First-principles data

MS2 gives cubic boron monoarsenide ((111)-plane biaxial strain: +1.6%) a theoretical energy band gap of 1.5 eV. Measurements on unstrained BAs (cubic, F-43m) find a band gap of 1.81 eV.
WC gives AlB2-type titanium diboride (P6/mmm, No. 191) a near-Fermi-level density of states (DOS, window half-width ≈ 0.4 eV) of 0.141 states/eV per atom.
GGA-PBEsol gives ordered Mg₀.₅Zn₀.₅Se (R3̄m, No. 166) ((0001)-plane biaxial strain: -1%) an a of 3.755 Å, a lattice parameter c of 18.71 Å, a density ρ of 5.398 g cm⁻³, a mean nearest-neighbor separation of 2.652 Å, a distance from magnesium to the closest atom in its first coordination shell of 2.710 Å and a longest Mg–X distance (X = first-shell neighbor) of 2.710 Å.
GGA-PBEsol predicts that silver(I) sulfide (Pn3̄m, No. 224) has a theoretical E_g (direct) of 1.648 eV. Experimentally, Ag2S (P21/c) has a band gap of 1.14 eV.
r²SCAN gives CaZn5 (P6/mmm) (on the lattice of CaCu5) a theoretical energy band gap of 0.0 eV.
GW (G0W0@LDA) predicts that B1 strontium sulphide has a theoretical energy band gap of 4.1 eV. When it is measured, the band gap is 4.1 eV (298 K).
r²SCAN gives Ta2AsP (P-6m2) (remark: doubtful) a phonon resistivity ρ_ph perpendicular to c at room temperature of 36.22 μΩ cm, a c-axis resistivity due to electron-phonon scattering at room temperature of 13.05 μΩ cm, a dimensionless electron–phonon coupling λ_el-ph of 0.075 and an electron mean free path at room temperature of 25.36 nm.
GGA-PBE predicts that the tantalum vanadium carbide TaVC₂ (P6̄m2, No. 187) has a near-Fermi-level density of states (DOS, window half-width ≈ 0.2 eV) of 0.578 states/eV per atom and a ⟨v_F⟩ of 4.401 10⁵ m/s.